| formula | symmetry | theory | DOS within ~0.4 eV of E_F [states/eV per atom] |
|---|---|---|---|
| PtSSe | P3m1 | GFN1-xTB (tight binding) | 0.196 |